Simulation summary

PET-OMat-S (machine-learned potential) predicts that a neutral In-on-Al antisite (site 1 of 2) in InAl2GaS6 in R3 (30-atom cell, from the pure elements) has an energy of formation of 1.3 eV.
PBEsol gives a neutral P-on-As antisite in GaAlPAs in P3m1 (36-atom cell, from the pure elements) an energy of formation of -0.3 eV.
MACE-MPA-0 (machine-learned potential) predicts that a neutral Si vacancy in beta-cristobalite SiO2 in I-42d (under +1% of biaxial strain in the (001) plane, 24-atom cell, O-rich) has an energy of formation of 7.2 eV.
r²SCAN predicts that a neutral H interstitial in Cu2Cd5 in P63/mmc (28-atom cell, Cd-rich) (remark: doubtful: it includes the strain energy of another functional's geometry) has an energy of formation of 0.5 eV.